First-principles data

crystal  theory  remark  result
gaseous Cr(PF3)5  PBE0-D3(BJ)  -  E(triplet) − E(singlet) 31.3 kJ mol⁻¹
gaseous Mo(N(SiH3)2)(N(CH3)2)3  r2SCAN-D4//ωB97X-D3(BJ)  -  singlet–triplet splitting E(T) − E(S) 23.8 kJ mol⁻¹
gaseous Cu(NH2)2Cl  PBE0-D3(BJ)//ωB97X-D3(BJ)  spin-contaminated  singlet–triplet splitting E(T) − E(S) 11.9 kJ mol⁻¹
gaseous RhH(SiH3)Cl3  ωB97M-V//ωB97X-D3(BJ)  a ground state's spin is unsure; a species has a lower, rearranged form  singlet–triplet splitting E(T) − E(S) 29.5 kJ mol⁻¹
gaseous Rh(NH2NH)Cl2  ωB97M-V//ωB97X-D3(BJ)  -  singlet–triplet splitting E(T) − E(S) 26.7 kJ mol⁻¹
gaseous WO2  PW6B95-D3(BJ)//ωB97X-D3(BJ)  spin-contaminated  singlet–triplet splitting E(T) − E(S) 18.5 kJ mol⁻¹
gaseous As(NMe2)  PBE0-D3(BJ)  a ground state's spin is unsure  E(triplet) − E(singlet) -4.0 kJ mol⁻¹
gaseous MoCpCl(CO)2  PW6B95-D3(BJ)//ωB97X-D3(BJ)  -  singlet–triplet splitting E(T) − E(S) 12.5 kJ mol⁻¹